Simulation summary

Compound	Symmetry	Theory	Directionally averaged hole effective mass (harmonic mean) [m_0]
Al4In2Ga2Te3Se5	Pm	LDA	0.311